First-principles data

orthorhombic Al$_5$Rh$_6$Sc (Cmmm) by r2SCAN -> unscreened Drude plasma frequency ħω_p 4.06 eV, smallest principal Drude plasma energy ħω_p 3.72 eV, lowest volume plasmon energy E$_p$ 19.12 eV, α$_s$ (opaque sample) 49 %, visible light transmission (VLT) through a 10 nm film 30 %, width of the hyperbolic frequency range 0.00 eV
cubic InHo$_3$N (Pm$\bar{3}$m) by r2SCAN -> bulk elastic modulus 98 GPa
rhombohedral MnZnSe$_2$ (R3m) by r2SCAN -> nearest-neighbour Zn–Se distance 2.46 Å, nearest-neighbour Mn–Se distance 2.51 Å
monoclinic PdBi$_2$Ag$_2$O$_6$ (C2/m) by r2SCAN -> density-of-states mass of conduction electrons 0.86 m_e, effective DOS N$_c$ (T = 300 K) 2e+19 per cm³, spacing of the two lowest CBs 0.84 eV, effective mass of a hole (m*$_h$) 2.0 m_e, hole density-of-states effective mass 5.7 m_e, 300 K effective density of valence-band states N$_V$ 3.4e+20 per cm³
orthorhombic ZnRhMg (Amm2) by r2SCAN -> C11 218 GPa, C12 86.2 GPa, C13 60.5 GPa, C22 176 GPa, C23 100 GPa, C33 207 GPa
rhombohedral AgPt$_3$Ba$_8$ (R$\bar{3}$m) by r2SCAN+rVV10 -> total magnetic moment per atom 0.04 μ_B/atom
monoclinic V$_2$Ti$_3$O$_9$ (C2/c) by r2SCAN+U -> electron effective mass m* 4.40 m_e
monoclinic HfRbCsTe$_3$ (C2/c) by r2SCAN+rVV10 -> per-atom electron population of the occupied Cs(5p) states 6.0, barycentre of the filled part of the Cs 5p band referenced to the valence band edge E$_v$ -8.81 eV, per-atom electron population of the occupied Rb(4p) states 6.0, barycentre of the filled part of the Rb 4p band referenced to the valence band edge E$_v$ -11.36 eV, per-atom electron population of the occupied Hf(5d) states 2.7, per-atom electron population of the occupied Te(5s) states 1.8
AlAsO4 (Cmcm) by r2SCAN -> formation energy -2.14 eV/atom; vs measured: AlAsO4 (P3121): formation enthalpy -1431.1 kJ/mol (298.15 K)
orthorhombic Cd$_2$BaAs$_2$S$_6$ (Cmce) by r2SCAN+rVV10 -> electron effective mass m* 0.41 m_e
Na2CuPt2O6 (C2/m) by r2SCAN+U -> energy above hull (E$_{hull}$) 0.0 meV/atom, density 7.50 g/cm^3, E$_{form}$ (SOC) -1.152 eV/atom
monoclinic RaRb$_2$O$_2$ (P2$_1$/c) by r2SCAN+rVV10 -> per-atom electron population of the occupied Rb(4p) states 6.0, barycentre of the filled part of the Rb 4p band referenced to the valence band edge E$_v$ -11.04 eV, per-atom electron population of the occupied O(2p) states 5.4, barycentre of the filled part of the O 2p band referenced to the valence band edge E$_v$ -0.82 eV